Ti₃PO (Cmcm); r2SCAN meta-GGA; plasma frequency: 3.35 eV; rms Fermi velocity: 3.12 ×10⁵ m/s; resistivity times mean free path: 15.5 ×10⁻¹⁶ Ω m²; lowest plasma frequency: 2.33 eV; highest plasma frequency: 4.46 eV; resistivity times mean free path along best axis: 10.3 ×10⁻¹⁶ Ω m²
CaSc2Cu4Si4 (Immm); r2SCAN meta-GGA; plasma frequency: 3.32 eV; rms Fermi velocity: 4.85 ×10⁵ m/s; resistivity times mean free path: 22.8 ×10⁻¹⁶ Ω m²; lowest plasma frequency: 1.93 eV; highest plasma frequency: 4.55 eV; resistivity times mean free path along best axis: 12.9 ×10⁻¹⁶ Ω m²
Pd₃NiSi₄ (P2₁/m); r2SCAN meta-GGA; plasma frequency: 5.00 eV; rms Fermi velocity: 7.18 ×10⁵ m/s; resistivity times mean free path: 14.6 ×10⁻¹⁶ Ω m²; lowest plasma frequency: 4.31 eV; highest plasma frequency: 5.53 eV; resistivity times mean free path along best axis: 11.6 ×10⁻¹⁶ Ω m²
SrCuGa (P213); r2SCAN meta-GGA; plasma frequency: 2.48 eV; rms Fermi velocity: 4.84 ×10⁵ m/s; resistivity times mean free path: 41.4 ×10⁻¹⁶ Ω m²
PtPd₄Ti (Cmmm); r2SCAN meta-GGA; plasma frequency: 4.24 eV; rms Fermi velocity: 4.72 ×10⁵ m/s; resistivity times mean free path: 13.7 ×10⁻¹⁶ Ω m²; lowest plasma frequency: 4.00 eV; highest plasma frequency: 4.48 eV; resistivity times mean free path along best axis: 12.2 ×10⁻¹⁶ Ω m²
GaAu₂Sc₂ (P4/mbm); r2SCAN meta-GGA; plasma frequency: 4.17 eV; rms Fermi velocity: 4.69 ×10⁵ m/s; resistivity times mean free path: 14.6 ×10⁻¹⁶ Ω m²; lowest plasma frequency: 2.99 eV; highest plasma frequency: 5.86 eV; resistivity times mean free path along best axis: 8.06 ×10⁻¹⁶ Ω m²
In₄MgY₅ (P4/mmm); r2SCAN meta-GGA; plasma frequency: 2.96 eV; rms Fermi velocity: 4.19 ×10⁵ m/s; resistivity times mean free path: 25.9 ×10⁻¹⁶ Ω m²; lowest plasma frequency: 2.09 eV; highest plasma frequency: 3.30 eV; resistivity times mean free path along best axis: 21.3 ×10⁻¹⁶ Ω m²
SnIn₃Pd₄ (Im-3m); r2SCAN meta-GGA; plasma frequency: 6.41 eV; rms Fermi velocity: 10.0 ×10⁵ m/s; resistivity times mean free path: 12.3 ×10⁻¹⁶ Ω m²
RhFeV₆ (Cmmm); r2SCAN meta-GGA; plasma frequency: 4.43 eV; rms Fermi velocity: 3.82 ×10⁵ m/s; resistivity times mean free path: 10.7 ×10⁻¹⁶ Ω m²; lowest plasma frequency: 4.32 eV; highest plasma frequency: 4.57 eV; resistivity times mean free path along best axis: 9.85 ×10⁻¹⁶ Ω m²
PtNb₄Ta₄ (I4/mmm); r2SCAN meta-GGA; plasma frequency: 4.96 eV; rms Fermi velocity: 4.63 ×10⁵ m/s; resistivity times mean free path: 10.4 ×10⁻¹⁶ Ω m²; lowest plasma frequency: 4.49 eV; highest plasma frequency: 5.80 eV; resistivity times mean free path along best axis: 7.72 ×10⁻¹⁶ Ω m²
Mg₂CaBaSi₂ (P-3m1); r2SCAN meta-GGA; plasma frequency: 1.54 eV; rms Fermi velocity: 4.81 ×10⁵ m/s; resistivity times mean free path: 104 ×10⁻¹⁶ Ω m²; lowest plasma frequency: 1.48 eV; highest plasma frequency: 1.65 eV; resistivity times mean free path along best axis: 95.2 ×10⁻¹⁶ Ω m²
EuSO₄Cl (P2₁/c); r2SCAN meta-GGA; plasma frequency: 0.50 eV; rms Fermi velocity: 0.59 ×10⁵ m/s; resistivity times mean free path: 169 ×10⁻¹⁶ Ω m²; lowest plasma frequency: 0.25 eV; highest plasma frequency: 0.77 eV; resistivity times mean free path along best axis: 90.0 ×10⁻¹⁶ Ω m²
Ti5Ir4Zn (P4/mmm); r2SCAN meta-GGA; plasma frequency: 4.80 eV; rms Fermi velocity: 3.65 ×10⁵ m/s; resistivity times mean free path: 8.45 ×10⁻¹⁶ Ω m²; lowest plasma frequency: 2.66 eV; highest plasma frequency: 5.57 eV; resistivity times mean free path along best axis: 6.35 ×10⁻¹⁶ Ω m²
SmFe4Al8 (I4/mmm); r2SCAN meta-GGA; plasma frequency: 3.85 eV; rms Fermi velocity: 4.03 ×10⁵ m/s; resistivity times mean free path: 15.5 ×10⁻¹⁶ Ω m²; lowest plasma frequency: 3.06 eV; highest plasma frequency: 4.19 eV; resistivity times mean free path along best axis: 13.2 ×10⁻¹⁶ Ω m²
MgPd4Au (Cmmm); r2SCAN meta-GGA; plasma frequency: 5.08 eV; rms Fermi velocity: 5.21 ×10⁵ m/s; resistivity times mean free path: 11.4 ×10⁻¹⁶ Ω m²; lowest plasma frequency: 4.90 eV; highest plasma frequency: 5.22 eV; resistivity times mean free path along best axis: 10.3 ×10⁻¹⁶ Ω m²
PtHfMg (Pnma); r2SCAN meta-GGA; plasma frequency: 3.29 eV; rms Fermi velocity: 4.28 ×10⁵ m/s; resistivity times mean free path: 20.9 ×10⁻¹⁶ Ω m²; lowest plasma frequency: 3.02 eV; highest plasma frequency: 3.47 eV; resistivity times mean free path along best axis: 18.8 ×10⁻¹⁶ Ω m²
IrCoTiSc (F-43m); r2SCAN meta-GGA; plasma frequency: 3.29 eV; rms Fermi velocity: 4.34 ×10⁵ m/s; resistivity times mean free path: 20.6 ×10⁻¹⁶ Ω m²; spin polarisation of current: 82 %
Ti6CrRh5 (Cmmm); r2SCAN meta-GGA; plasma frequency: 3.94 eV; rms Fermi velocity: 3.10 ×10⁵ m/s; resistivity times mean free path: 10.7 ×10⁻¹⁶ Ω m²; lowest plasma frequency: 3.31 eV; highest plasma frequency: 4.88 eV; resistivity times mean free path along best axis: 7.30 ×10⁻¹⁶ Ω m²
Hf₂AsPS₂ (Imm2); r2SCAN meta-GGA; plasma frequency: 1.73 eV; rms Fermi velocity: 3.72 ×10⁵ m/s; resistivity times mean free path: 67.2 ×10⁻¹⁶ Ω m²; lowest plasma frequency: 0.77 eV; highest plasma frequency: 2.73 eV; resistivity times mean free path along best axis: 28.9 ×10⁻¹⁶ Ω m²
Sn₃AsSe₆ (P2₁/m); r2SCAN+rVV10; plasma frequency: 1.63 eV; rms Fermi velocity: 2.83 ×10⁵ m/s; resistivity times mean free path: 56.9 ×10⁻¹⁶ Ω m²; lowest plasma frequency: 1.04 eV; highest plasma frequency: 2.11 eV; resistivity times mean free path along best axis: 32.6 ×10⁻¹⁶ Ω m²
InPdTi₄ (P4/mmm); r2SCAN meta-GGA; plasma frequency: 3.76 eV; rms Fermi velocity: 3.96 ×10⁵ m/s; resistivity times mean free path: 14.0 ×10⁻¹⁶ Ω m²; lowest plasma frequency: 2.61 eV; highest plasma frequency: 4.22 eV; resistivity times mean free path along best axis: 11.4 ×10⁻¹⁶ Ω m²
In₂Pt₃Ge (Cmcm); r2SCAN meta-GGA; plasma frequency: 5.50 eV; rms Fermi velocity: 8.31 ×10⁵ m/s; resistivity times mean free path: 14.5 ×10⁻¹⁶ Ω m²; lowest plasma frequency: 4.65 eV; highest plasma frequency: 6.28 eV; resistivity times mean free path along best axis: 11.0 ×10⁻¹⁶ Ω m²
ScZr3Pd4 (I4/mmm); r2SCAN meta-GGA; plasma frequency: 4.99 eV; rms Fermi velocity: 4.62 ×10⁵ m/s; resistivity times mean free path: 9.66 ×10⁻¹⁶ Ω m²; lowest plasma frequency: 4.22 eV; highest plasma frequency: 5.33 eV; resistivity times mean free path along best axis: 8.40 ×10⁻¹⁶ Ω m²
AlZnV₆ (Amm2); r2SCAN meta-GGA; plasma frequency: 1.91 eV; rms Fermi velocity: 1.58 ×10⁵ m/s; resistivity times mean free path: 23.3 ×10⁻¹⁶ Ω m²; lowest plasma frequency: 1.75 eV; highest plasma frequency: 2.09 eV; resistivity times mean free path along best axis: 19.9 ×10⁻¹⁶ Ω m²